Q: What does r2SCAN give for Ba2PdGa3 (Pmm2)?
A: The occupation n_4p per Ga atom is 2.5 and the occupied Ga 4p band center relative to the Fermi level is -1.98 eV.

Q: What does r2SCAN give for Sc3GaO (Pm-3m)?
A: The L* is 78, the CIELAB a* is -3, the b* value is -2 and the CIELAB chroma C* is 4.

Q: What does r2SCAN+rVV10 give for Cs3Tl2Te4 (C2/c)?
A: The DOS(E_F) is 0.32 per eV per atom.

Q: What does HSE06 give for Cu5FeO8 (F-43m)?
A: The maximum absolute local magnetic moment on Fe (atomic-sphere integration) is 3.80 Bohr magnetons, the maximum absolute local magnetic moment on Cu (atomic-sphere integration) is 1.00 Bohr magnetons and the maximum absolute local magnetic moment on O (atomic-sphere integration) is 0.56 Bohr magnetons.

Q: What does r2SCAN give for Y2IrPtSi4 (Amm2)?
A: The occupation n_3p per Si atom is 2.9 and the occupied Si 3p band center relative to the Fermi level is -3.99 eV.

Task: estimate the r2SCAN+U shifted to the HSE06 gap result for NaSrCrO4 (P21/m).
Answer: zero-frequency electronic refractive index 1.84, clamped-ion dielectric permittivity ε(∞) 3.37, 589 nm refractive index 1.89, long-wavelength birefringence 0.136, birefringence at a wavelength of 589 nm 0.155 and direct absorption edge (α = 1 μm⁻¹) 2.53 eV

Task: estimate the r2SCAN result for Y2ScIrGa3Ge2 (Amm2).
Answer: formation energy -0.88 eV/atom

Task: estimate the r2SCAN result for Ag5Sn (C2).
Answer: Bader partial charge averaged over Ag sites -0.06 e and Bader partial charge averaged over Sn sites 0.31 e